formula; symmetry; system; functional; remark; result
PtTe; No. 166; -; r2SCAN meta-GGA; -; "average DOS within approximately ±0.2 eV of the Fermi level 0.440 states/eV per atom; Fermi-surface average of vF 8.325 10⁵ m/s"
Au3Bi; No. 59; -; DFT-LDA; -; average DOS within approximately ±0.2 eV of the Fermi level 0.445 states/eV per atom
CoNi2Si6; No. 164; (11-20) slab, t_film = 7.5 Å; DFT (PBEsol); doubtful; average DOS within approximately ±0.2 eV of the Fermi level 0.237 states/eV per atom
W3Ge2Si4; No. 42; (0 1 0) slab, t_film = 20.8 Å; rev-vdW-DF2; -; average DOS within approximately ±0.2 eV of the Fermi level 0.437 states/eV per atom
ZrTiInN; P-6m2; (11-20) surface, 4.8 Å film; DFT (PBE); -; average DOS within approximately ±0.2 eV of the Fermi level 0.531 states/eV per atom
AuCu3-type LuGa3; -; (1 1 1) slab, t_film = 7.2 Å; DFT (PBEsol); doubtful; average DOS within approximately ±0.2 eV of the Fermi level 0.508 states/eV per atom
hcp Mg; No. 194; (10-10) slab, t_film = 11.0 Å; LDA (VWN); -; average DOS within approximately ±0.2 eV of the Fermi level 0.411 states/eV per atom
Heusler ZrCu2Al; -; (1 1 0) slab, t_film = 6.6 Å; DFT-LDA; -; average DOS within approximately ±0.2 eV of the Fermi level 0.616 states/eV per atom
Ge2SiC; No. 156; (11-20) slab, t_film = 3.5 Å; DFT (PBEsol); -; average DOS within approximately ±0.2 eV of the Fermi level 0.121 states/eV per atom
Fe2RhCo; No. 225; (1 1 0) slab, t_film = 4.1 Å; DFT (PBEsol); -; "average DOS within approximately ±0.2 eV of the Fermi level 0.743 states/eV per atom; spin polarisation near the Fermi level -49.51 %; largest atomic spin magnetic moment 2.972 μ_B"
Pt2AuAg; No. 12; (0 1 0) slab, t_film = 4.2 Å; WC; -; average DOS within approximately ±0.2 eV of the Fermi level 1.215 states/eV per atom
Co2NiSi6; No. 164; (11-20) slab, t_film = 3.8 Å; DFT (PBEsol); -; average DOS within approximately ±0.2 eV of the Fermi level 0.500 states/eV per atom
AuAg3; -; (0001) film, about 7 Å thick, with Pt for the outermost Ag; DFT (PBE); doubtful; average DOS within approximately ±0.2 eV of the Fermi level 0.779 states/eV per atom
Ta2Co; No. 140; (1 0 1) slab, t_film = 3.9 Å; revPBE; -; average DOS within approximately ±0.2 eV of the Fermi level 1.271 states/eV per atom
Hf; -; film with its surfaces parallel to the (10-10) planes, thickness: approx. 11 Å; DFT (PBE); -; average DOS within approximately ±0.2 eV of the Fermi level 1.259 states/eV per atom
LiNiOS; No. 160; (11-20) slab, t_film = 6.1 Å; DFT (PBEsol); -; average DOS within approximately ±0.2 eV of the Fermi level 0.516 states/eV per atom